CaMnRhSi2 in I-4m2; DFT (r2SCAN); unscreened plasma energy of the conduction electrons: 3.66 eV; smallest eigenvalue of the unscreened plasma frequency tensor: 3.59 eV; lowest-energy plasmon: 16.88 eV; total solar absorptance of an opaque surface: 48 %; daylight transmittance of a 10 nm film: 29 %; hyperbolic bandwidth: 0.00 eV
Ag₂EuKTe₄ in P4mm; r2SCAN+rVV10; average Bader charge of K: 0.79 e; average Bader charge of Ag: 0.09 e; average Bader charge of Eu: 1.42 e; average Bader charge of Te: -0.60 e